When TiCp(OMe)3 adsorbed on hydroxylated α-Al2O3(0001), with 15.3 bridging OH per nm² (undissociated, 0.73 molecules/nm²) is calculated with ωB97M-V//r2SCAN+rVV10 (remark: not checked against measurements), the energy of adsorption, negative when adsorption is favorable is -1.09 eV.
When the gas-phase reaction LaCp2(CF3) → LaCp2 + CF3 is calculated with a collision-limit estimate on PBE0-D3(BJ) (remark: not checked against measurements), the log10 k_∞ (s⁻¹), upper bound, 200 °C is -16.6, the log10 k_∞ (s⁻¹), upper bound, 300 °C is -10.5 and the log10 k_∞ (s⁻¹), upper bound, 400 °C is -6.3.
We ran HSE06 on r2SCAN geometries on an In atom (neighbours O at 2.12, 2.16, 2.16, 2.17, 2.24 and 2.29 Å; nearest metal Ga at 3.16 Å; 5.08 Å from the defect) at an O vacancy (charge +1; the missing O was bonded to 2 In and 2 Ga; nearest metals Ga at 1.7 Å, In at 2.0 Å, In at 2.4 Å, Ga at 2.5 Å and Ga at 3.4 Å) in a-InGaO (In:Ga = 1:2) (remark: a learned potential made the glass; this form is never the stable one in HSE06) and found that its local s spin magnetization inside the PAW sphere is 0.003 electrons, its spin-up minus spin-down p occupancy of the atom's PAW sphere is 0.001 electrons and its d component of the site-projected spin magnetisation (PAW sphere) is 0.001 electrons.
We ran ωB97M-V//r2SCAN+rVV10 on the reaction N-H* + N-SiH2(NEt2)* → (N)2SiH2* + HNEt2 (later ligand exchange; following N-H* + SiH2(NEt2)2 → N-SiH2(NEt2)* + HNEt2; the grafted Si is bonded to one NH of the surface) on β-Si₃N₄(0001) substrate with reactive-site densities of 6.0 NH₂/nm² and 6.0 NH/nm² (periodic surface cell, 1.50 nm²) (remark: not checked against measurements) and found that its energy change of reaction, final state = separated products is 0.66 eV, its reaction energy with products still adsorbed is 0.24 eV and its desorption energy of the volatile product is 0.42 eV.
We ran B3LYP-D4/C-PCM on the first transition structure for H₃O⁺-assisted scission of the Si-O bond of Si(OH)₂F-OSi(OH)₃, a molecular model of SiO₂, by HF in water (3 further explicit waters, etchant at 1 mol/L, its parts already together, associative path; at this point: Si-F forms and H transfer) and found that its Si(central)–O(leaving) bond length is 1.626 Å, its absolute value of the imaginary frequency is 226 cm-1, its Si···F distance for the bond being formed is 2.224 Å and its angle between the forming bond and the leaving-group bond is 83 degrees.
When the reaction B-N + NH3 → B-NH2 + H-N of one molecule with one B-N bond in amorphous sp²-bonded BN (at one 1.5 Å bond picked as typical, with the attacked B bonded to 3 N, and the leaving N to 3 B at angles of 114° and 115° to the bond) is calculated with r2SCAN+rVV10 (remark: the glass is a bond-switching model; the highest of 2 saddles), the change in zero-point energy from the isolated gas molecule and empty glass to the transition state is 0.06 eV.
We ran r2SCAN with HSE06 band edges on a Ta atom occupying a Ti lattice site in cubic STO in Pm3̄m, #221 (remark: a further charge may be stable; this method missed its lab check) and found that its most positive stable charge state is 1 e and its lowest stable net charge is 0.00 e.
We ran RPBE-D3//r2SCAN+rVV10 on GaMe3 adsorbed on α-cristobalite SiO2(101) with 4.9 single silanols per nm² (undissociated, 0.61 molecules/nm²) (remark: the same calculation in r2SCAN+rVV10 missed its lab check) and found that its energy of adsorption, negative when adsorption is favorable is -0.56 eV.
When Lu₃Ru in Pnma, #62 (DFT-r2SCAN optimised structure, c_0 < a_0 < b_0) is calculated with r2SCAN+SOC, the ballistic conductance per unit area across the (111) plane is 0.174 ×10¹⁵ S/m².
When a C atom (bonded to 2 H, N and C; C-N 1.47 Å, C-C 1.56 Å) of gaseous bis(1-dimethylamino-2-methyl-2-propoxo)germanium (Ge(dmamp)2) (isolated gas-phase molecule) is calculated with r2SCAN on r2SCAN+rVV10 geometries, the Bader charge on C in the ground state is 0.29 e and the q_Bader(C) with the core hole (hole charge included) is -0.73 e.
We ran PBEsol on r2SCAN geometries on one impact of a neutral 15 eV Ar atom on Si(100)-(2×1) with F-saturated dimers (1 F on each dimer Si) (incident along the normal, aimed at a point 0.1 Å from the highest atom, which is F, on a line that passes 0.11 Å from F 1.5 Å above the top and 0.60 Å from Si at the top, slab at 0 K) (remark: not checked against measurements; one trajectory, not a mean) and found that its net energy change of the relaxed slab plus any departed species at rest, relative to the pristine slab and the free projectile is 3.27 eV.
When H interstitial in amorphous In-Zn-O (In:Zn = 1:2) (structure 6, 156 atoms per cell, E_F = E_C, μ = ½E(H₂)) is calculated with DFT (r2SCAN) (remark: a learned potential made the glass; not checked against measurements; the trap may ionise in a larger cell; includes a lasting rearrangement of the glass), the defect formation energy at the lowest-energy site (q = -1, OH beside two trapped electrons) is 0.78 eV.
We ran r2SCAN with HSE06 band edges on interstitial Cu in MgAl2O4 spinel in Fd-3m (remark: a lower state may be missing) and found that its ZPL position for electron capture by a center of charge +2 is 4.81 eV, its reorganization energy for electron capture by the q = +2 defect is 1.37 eV, its average phonon energy ⟨ħω⟩ for electron trapping at a defect of charge +2 is 73 meV, its lower bound to the Huang-Rhys S factor for electron capture at a centre in charge state +2 is 18.9, its classical ΔE_b for nonradiative electron capture at charge +2 is 2.14 eV and its emission linewidth at 300 K for electron capture by the +2 charge state is 0.79 eV.
We ran detailed balance with unit sticking on rev-vdW-DF2 on SiCl₃CH₃ on Ir(111) (remark: this method missed its lab check on binding energies) and found that its log₁₀ of the desorption rate coefficient in s⁻¹ at 200 °C is 11.1, its log₁₀ of the desorption rate coefficient in s⁻¹ at 300 °C is 11.9 and its log₁₀ of the desorption rate coefficient in s⁻¹ at 400 °C is 12.4.
When titanium nitride (TiN) in Fm3̄m, #225 ([210] tensile deformation with full transverse and shear relaxation) is calculated with DFT (r2SCAN) (remark: past the first instability in r2SCAN), the lowest normal-mode frequency of a small supercell at tensile strain ε = 12.5% (centre-of-mass translations omitted, negative for an unstable mode) is -1.91 THz.
When W on Al's site in wurtzite AlN in P63mc (in its lowest form at each charge) is calculated with hybrid DFT (HSE06) (remark: not checked against measurements), the formation energy change ΔE_form at the VBM for defect charge +1 and a -1.5% hydrostatic change in cell volume is 106 meV, the formation energy change ΔE_form at the VBM for defect charge +1 and a +1.5% hydrostatic change in cell volume is -102 meV, the formation energy at -2% (001) biaxial strain relative to the unstrained crystal, charge state +1, Fermi level at the valence band maximum is 211 meV, the formation energy at +2% (001) biaxial strain relative to the unstrained crystal, charge state +1, Fermi level at the valence band maximum is -188 meV, the formation enthalpy change of the defect in charge state +1 with uniaxial loading along [100] to -1% strain, preferred orientation, Fermi energy at the valence-band edge is 31 meV and the formation enthalpy change of the defect in charge state +1 with uniaxial loading along [100] to +1% strain, preferred orientation, Fermi energy at the valence-band edge is -34 meV.